Q: What does r²SCAN+rVV10 give for a sheet of HfSnPtS6 (space group P312) (2 layers)?
A: The EA is 4.99 eV.

Q: What does r²SCAN+D3(BJ) give for a two-dimensional crystal of ordered W$_{0.4}$Mo$_{0.6}$SSe (space group Cm) (2 ML) (remark: doubtful)?
A: The EA is 4.28 eV.

Q: What does HSE06 hybrid DFT give for the (0 1 0) surface of SnGe$_{4}$C (space group Cm) (slab thickness = 7.6 Å)?
A: The EA is 4.15 eV.

Task: estimate the HSE06+D3(BJ) result for a two-dimensional crystal of ordered In$_{0.75}$Ga$_{0.25}$Se$_{0.75}$S$_{0.25}$ (space group Pm) (1L nanosheet) (remark: doubtful).
Answer: EA 3.95 eV

Q: What does DFT (PBEsol) give for the (0 1 0) surface of Ga$_{2}$Al$_{2}$NP$_{3}$ (space group Cm) (slab thickness = 9.1 Å)?
A: The EA is 4.45 eV.

Task: estimate the r²SCAN+D3(BJ) result for the (1 0 0) surface of Ca$_{2}$SnS$_{4}$ (space group Pbam) (slab thickness = 14.1 Å).
Answer: EA 4.80 eV

Task: estimate the r²SCAN+D3(BJ) result for the (0 1 0) surface of SrAgBiSe$_{3}$ (space group P2$_{1}$/m) (slab thickness = 4.2 Å).
Answer: EA 3.42 eV

Q: What does HSE06 hybrid DFT give for the (11-20) surface of ordered Mg$_{0.25}$Zn$_{0.75}$Te (space group P3m1) (slab thickness = 10.8 Å)?
A: The EA is 3.07 eV.

Task: estimate the vdW-DF result for the (0 1 0) surface of AuAgBiSe$_{3}$ (space group P2$_{1}$/m) (slab thickness = 8.2 Å).
Answer: EA 4.17 eV

Task: estimate the DFT (PBEsol) result for the (1 1 0) surface of Al$_{2}$GeSe (space group I-42d) (slab thickness = 10.1 Å).
Answer: EA 4.57 eV

Task: estimate the r2SCAN meta-GGA result for the (001) surface of KNaZnO2 (space group C2/c) (8.9 Å film).
Answer: EA 1.64 eV

Q: What does HSE06 hybrid DFT give for the (0 1 0) surface of RbVO$_{3}$ (space group Pbcm) (slab thickness = 5.7 Å)?
A: The EA is 2.65 eV.

Q: What does HSE06 hybrid DFT give for the (1 1 0) surface of Mg$_{2}$Cr$_{2}$O$_{7}$ (space group C2/m) (slab thickness = 9.9 Å)?
A: The EA is 4.20 eV.

Task: estimate the r2SCAN meta-GGA result for the (0 1 0) surface of CaMg$_{5}$Se$_{6}$ (space group C2/m) (slab thickness = 5.9 Å).
Answer: EA 4.34 eV

Task: estimate the r2SCAN meta-GGA result for the (10-10) surface of BaTlSb (space group P63mc) (12.6 Å film).
Answer: EA 2.78 eV

Q: What does HLE16 give for a two-dimensional crystal of USbAsO$_{6}$ (space group Cm) (1L nanosheet) (remark: doubtful)?
A: The EA is 6.57 eV.

Q: What does GAM give for the (110) surface of HfTiSe4 (space group Imma) (5.2 Å film)?
A: The EA is 4.62 eV.

Q: What does sX-LDA give for the (0 0 1) surface of Li$_{2}$O (space group P4$_{2}$/mnm) (slab thickness = 10.7 Å)?
A: The EA is 1.84 eV.

Task: estimate the HSE06 hybrid DFT result for a selenium-for-oxygen substitution in a sheet of LaOAt (1 out of 8).
Answer: EA 2.45 eV

Q: What does HSE06 hybrid DFT give for the (1 0 0) surface of YCuSb$_{2}$ (space group P4/nmm) (slab thickness = 4.3 Å) (remark: doubtful)?
A: The EA is 4.17 eV.

Q: What does DFT (PBEsol) give for the (10-10) surface of Cs2PbCl6 (space group P-3m1) (12.6 Å film)?
A: The EA is 4.94 eV.

Task: estimate the HSEsol result for the (11-20) surface of Li$_{4}$ZnN$_{2}$ (space group R-3m) (slab thickness = 5.4 Å).
Answer: EA 2.44 eV

Task: estimate the TM result for a two-dimensional crystal of TlGeF$_{2}$Br (space group P2$_{1}$/m) (3 ML) (remark: doubtful: the cell may not be fully relaxed).
Answer: EA 3.22 eV

Task: estimate the r2SCAN meta-GGA result for the (0 1 0) surface of ordered Sc$_{0.6}$Ga$_{0.4}$N (space group Immm) (slab thickness = 8.9 Å).
Answer: EA 2.93 eV

Q: What does DFT (PBEsol) give for the (11-20) surface of InAlPSb (space group R3m) (10.5 Å film)?
A: The EA is 4.31 eV.

Q: What does rev-vdW-DF2 give for a two-dimensional crystal of ordered In$_{0.5}$Ga$_{0.5}$S$_{0.25}$Se$_{0.75}$ (space group Pm) (1L nanosheet) (remark: doubtful)?
A: The EA is 4.63 eV.

Task: estimate the HSE06 hybrid DFT result for a (100)-oriented surface of Zn₃SSeTe (space group Imm2) (6.0 Å thin film).
Answer: EA 3.37 eV

Task: estimate the DFT-LDA result for a sheet of Mo5Se8Te2.
Answer: EA 3.99 eV

Q: What does r2SCAN meta-GGA give for the (1 0 0) surface of CeS$_{2}$ (space group P4/nmm) (slab thickness = 4.0 Å)?
A: The EA is 5.68 eV.

Task: estimate the HSE06 hybrid DFT result for the (0 0 1) surface of Sr$_{2}$OPo (space group P4/nmm) (slab thickness = 9.5 Å).
Answer: EA 1.89 eV

Q: What does TASK give for the (0 1 0) surface of ordered Cd$_{0.8}$Hg$_{0.2}$S (space group Imm2) (slab thickness = 10.3 Å)?
A: The EA is 3.80 eV.

Q: What does HSE06 hybrid DFT give for the (0 1 0) surface of MgCN$_{2}$ (space group Pnma) (slab thickness = 6.5 Å)?
A: The EA is 1.50 eV.